{"compound": "Cd2ZnSe3", "space_group": "I-4m2", "system": "(100) slab, 4.3 Å thick film", "method": "PBE+D3(BJ)", "electron affinity [eV]": 3.56}
{"compound": "InGa2Sb3", "space_group": "I-4m2", "system": "(100) slab, 6.6 Å thick film", "method": "DFT-r2SCAN", "electron affinity [eV]": 4.50}
{"compound": "PbGeBr2I2", "space_group": "P2/m", "system": "2D sheet, 2-layer-thick film", "method": "DFT (LDA)", "electron affinity [eV]": 4.40}
{"compound": "MgCdHg3S5", "space_group": "Imm2", "system": "(100) slab, 8.3 Å thick film", "method": "PBE+D3", "electron affinity [eV]": 4.60}
{"compound": "Li2PdO2", "space_group": "Immm", "system": "(010) surface, 3.8 Å film", "method": "DFT-PBE", "electron affinity [eV]": 2.63}
{"compound": "Sc4SSe3Te2", "system": "sheet", "method": "DFT-PBE", "electron affinity [eV]": 4.98}
{"compound": "Al3NP2", "space_group": "P3m1", "system": "(11-20) slab, 7.2 Å thick film", "method": "PBE+D2", "electron affinity [eV]": 3.96}
{"compound": "Pb2SnSe2Te", "space_group": "I4/mmm", "system": "(110) slab, 9.2 Å thick film", "method": "DFT (LDA)", "electron affinity [eV]": 4.07}